{"compound": "Si6GeCSn4", "space_group": "Pc", "system": "2 + 2 superlattice", "method": "PBEsol", "mean distance from Ge to its 4 nearest neighbours [Å]": 2.457, "mean distance from C to its 4 nearest neighbours [Å]": 2.024}
{"compound": "Mg2SnGeO6", "space_group": "Cm", "system": "1 + 1 superlattice", "method": "PBEsol", "mean distance from Ge to its 4 nearest neighbours [Å]": 1.801, "mean distance from Sn to its 4 nearest neighbours [Å]": 2.056}
{"compound": "SiGeS4", "space_group": "Pccm", "system": "1 + 1 superlattice", "method": "r2SCAN+D3(BJ)", "mean distance from Ge to its 4 nearest neighbours [Å]": 2.215}
{"compound": "SnMgSiGeN4", "space_group": "Pm", "system": "2 + 2 superlattice", "method": "r²SCAN", "mean distance from Ge to its 4 nearest neighbours [Å]": 1.856, "mean distance from Si to its 4 nearest neighbours [Å]": 1.750}
{"compound": "SnSiGe", "space_group": "Pmma", "system": "1 + 1 superlattice", "method": "PBE", "mean distance from Ge to its 4 nearest neighbours [Å]": 2.531}
{"compound": "SiGeO4", "space_group": "Pmma", "system": "2 + 2 superlattice", "method": "LDA", "mean distance from Ge to its 4 nearest neighbours [Å]": 1.703}
{"compound": "Si3GeSn2", "space_group": "Cm", "method": "PBEsol", "mean distance from Ge to its 4 nearest neighbours [Å]": 2.478}